Calculations on the neutral W self-interstitial (W$_{i}$) in Mo$_{3}$WS$_{2}$Te$_{6}$ [Imm2, No. 44] (24-atom supercell, elemental reference states) with r2SCAN+rVV10 (remark: doubtful: the cells may differ in a second way, such as a distortion that only some of them made, so their differences needn't come from the stated change) yield a formation energy of 4.09 eV.
With mTASK, we obtain for the (101) surface of rubidium gold sulfide (RbAuS$_{2}$) [P4/mbm, No. 127] (14.5 Å thick) an ionization energy of 4.19 eV.
With TM, we obtain for Ni substituting for Sb (3-fold site) in Sb4Te3 [R-3m] (1 in 16) (remark: doubtful: it includes the strain energy of another functional's geometry) a substitution energy of 1.01 eV.
With HSE06, we obtain for a substitutional Sc impurity at the Zr site (ScZr) in magnesium zirconium arsenide (MgZr$_{2}$As$_{2}$) [P4/mbm, No. 127] (sublattice concentration 1/12) a substitution energy of -0.28 eV.
Calculations on the (110) surface of YScInAl [F-43m] (12.5 Å film) with r2SCAN+SOC yield a density of states within about 0.2 eV of the Fermi level of 0.600 states/eV per atom.
With PBEsol, we obtain for a neutral Ta vacancy (VTa) (next to 12 Fe, 3 Ga and 1 Nb) in Ta-Nb-Fe-Ga compound Ta$_{2}$NbFe$_{8}$Ga [P3m1, No. 156] (supercell of 36 atoms) (remark: doubtful) a density of states within about 0.4 eV of the Fermi level of 1.187 states/eV per atom, a spin polarisation near the Fermi level of -2.96 % and a largest spin moment on one atom of 1.275 μB.
With PBEsol, we obtain for the (110) surface of Y-Sc-In compound Y$_{3}$ScIn$_{4}$ [P4/mmm, No. 123] (10.3 Å thick) a density of states within about 0.2 eV of the Fermi level of 0.842 states/eV per atom.
Calculations on a neutral As vacancy (VAs) (site 4 of 5) in Al$_{3}$In$_{5}$P$_{3}$As$_{5}$ [Pm, No. 6] (32-atom supercell, elemental reference states) with HSE06 (remark: doubtful: it includes the strain energy of another functional's geometry) yield a formation energy of 3.86 eV.
With r2SCAN, we obtain for the (010) surface of Al$_{2}$In$_{3}$P$_{3}$Sb$_{2}$ [Cm, No. 8] (8.4 Å thick) a surface energy of 0.60 J/m2.
With HSE06, we obtain for a neutral Sn vacancy (VSn) (8-fold site) in Sn$_{2}$HfSiO$_{8}$ [I-4m2, No. 119] (48-atom supercell, elemental reference states) (remark: doubtful: it includes the strain energy of another functional's geometry) a formation energy of 12.01 eV.
Calculations on a neutral interstitial O atom (O$_{i}$) in Pt-Pd-Cu compound PtPd$_{14}$Cu [Amm2, No. 38] (48-atom supercell, elemental reference states) with r2SCAN+rVV10 yield a formation energy of 0.79 eV.
With LDA, we obtain for the (110) surface of NaTl2AlF6 [Fm-3m] (11.7 Å film) an electron affinity of 3.11 eV.
With r2SCAN, we obtain for a substitutional Y impurity at the Sc site (YSc) in scandium nickel arsenide (ScNi$_{4}$As$_{2}$) [P4$_{2}$/mnm, No. 136] (sublattice concentration 1/4) a density of states within about 0.4 eV of the Fermi level of 0.712 states/eV per atom.
Calculations on a substitutional Ba impurity at the K site (BaK) in KHClI [Pm, No. 6] (sublattice concentration 1/8) with BEEF-vdW (remark: doubtful: the moment doesn't fit the electron count, so bands are partly filled on this k-mesh) yield a net spin moment of the cell of 0.749 μB and a largest spin moment on one atom of 0.066 μB.
With PBEsol, we obtain for N substituting for O (3-fold site) in Hf3TiO8 [P-43m] (1 in 16) a theoretical gap between filled and empty levels of 0.779 eV.
Calculations on a sheet of gallium sulfide (GaS) [C2/m, No. 12] (2 monolayers) with LDA yield a mean electron effective mass of 0.27 m_e.
Calculations on the Ni-In compound Ni$_{2}$In$_{3}$ [P-3m1, No. 164] with AM05 yield a density of states within about 0.4 eV of the Fermi level of 0.353 states/eV per atom.
With HSE06, we obtain for the (010) surface of yttrium sulfide (Y$_{5}$S$_{6}$) [C2/m, No. 12] (11.5 Å thick) a theoretical band gap of 0.00 eV.
With r2SCAN, we obtain for a neutral Br vacancy (VBr) in a sheet of cadmium manganese bromide (CdMn$_{2}$Br$_{6}$) (supercell of 36 atoms) an electron affinity of 3.61 eV.
Calculations on a (001) film of V-Fe-Pt compound VFe$_{2}$Pt$_{2}$ (~8 Å slab cut parallel to the {110} planes of the tetragonal parent structure) with PBEsol (remark: doubtful) yield a lattice constant a of 3.730 Å, a lattice constant b of 8.328 Å, a mean distance to the nearest neighbour of 2.550 Å and a height between the outermost atoms of 7.357 Å.
With SevenNet-0 (machine-learned potential), we obtain for the (110) surface of magnesium tantalum nitride (Mg$_{2}$TaN$_{3}$) [C2/c, No. 15] (5.0 Å thick) a surface energy of 1.30 J/m2.
Calculations on Ti$_{3}$ZrC$_{3}$N [R3m, No. 160] with revTPSS yield a density of states within about 0.4 eV of the Fermi level of 0.201 states/eV per atom.
With PBEsol, we obtain for yttrium scandium bismuth telluride (YSc$_{3}$BiTe$_{3}$) [Amm2, No. 38] a volume of 25.9 Å³/atom.
Calculations on a substitutional N impurity at the S site (NS) (site 3 of 3) in calcium sulfide (Ca$_{6}$S$_{5}$) [C2/m, No. 12] (sublattice concentration 1/15) with r2SCAN+D3(BJ) yield a net spin moment of the cell of 1 μB and a largest spin moment on one atom of 0.016 μB.
Calculations on CaHF [F-43m] with HSE06 yield an onset of strong absorption (10 per μm) of 6.567 eV, a reflectance at 589 nm of 5.347 %, a refractive index at 589 nm of 1.602, an extinction coefficient at 589 nm of 0.000, a refractive index at 193 nm of 2.186 and an extinction coefficient at 193 nm of 0.009.
Calculations on a neutral Ag vacancy (VAg) in barium magnesium silver silicide (BaMg$_{2}$AgSi) [I4mm, No. 107] (supercell of 25 atoms) with r2SCAN yield a density of states within about 0.4 eV of the Fermi level of 0.430 states/eV per atom.
With r2SCAN, we obtain for the (100) surface of magnesium silver aluminum sulfide (Mg$_{2}$AgAlS$_{4}$) [I-42m, No. 121] (5.7 Å thick) a surface energy of 0.92 J/m2.
Calculations on Cu substituting for Ga in CoGaSn [F-43m] (1 in 8) with PBEsol yield a substitution energy of 0.80 eV.
Calculations on the Co-Re-Fe compound Co$_{7}$ReFe$_{8}$ [Fd-3m, No. 227] (pair in the far arrangement) with r2SCAN (remark: doubtful) yield an interaction energy of the pair (negative for attraction) of 0.176 eV.
Calculations on a substitutional vanadium impurity at the Ti site in scandium titanium indium oxide (Sc$_{2}$TiInO) [P4/mmm, No. 123] (sublattice concentration 1/6) with PBEsol+DMFT yield a largest lasting moment of a d shell in the paramagnet of 2.446 μB and a largest instantaneous moment of a d shell of 2.837 μB.
Calculations on a substitutional Ni impurity at the Al site (NiAl) (13-fold site) in Ru-Al compound Ru$_{5}$Al$_{6}$ [C2/m, No. 12] (sublattice concentration 1/18) with r2SCAN yield a substitution energy of 2.05 eV.
Calculations on the (010) surface of Ir2S3 [Pbcn] (6.0 Å film) with mBEEF (remark: doubtful: it includes the strain energy of another functional's geometry) yield a surface energy of 1.25 J/m2.